Task: estimate the DD-PBE0 on HSE06 geometries result for Al on Zr's site next to La on Zr's site in monoclinic ZrO2 (P21/c) (charge -1, spin 1/2, about C1 symmetry, nucleus: O with 1 Al at 1.88 Å, 1 O at 2.12 Å, 1 Zr at 2.15 Å and 1 La at 2.50 Å, with the most spin) (remark: this charge is never the stable one).
Answer: isotropic ¹⁷O hyperfine coupling a -63.3 MHz, axial ¹⁷O hyperfine coupling b (A∥ = a + 2b) -79.5 MHz, quadrupole coupling eQVzz/h of ¹⁷O -7.66 MHz and net spin on the atom (in its Voronoi cell) 0.495 electrons

Task: estimate the PBEsol on HSE06 geometries result for the Si_Al–V_O complex in theta-alumina (charge 0, spin 1/2, on the Al site with 4 O at a mean 1.77 Å and the O site with 3 Al at a mean 1.79 Å, about C1 symmetry, nucleus: O with 3 Al at 1.75 to 1.88 Å, 1.87 Å from the atom with the most spin).
Answer: isotropic ¹⁷O hyperfine coupling a -48.3 MHz, axial ¹⁷O hyperfine coupling b (A∥ = a + 2b) -6.08 MHz, quadrupole coupling eQVzz/h of ¹⁷O 2.44 MHz and net spin on the atom (in its Voronoi cell) 0.052 electrons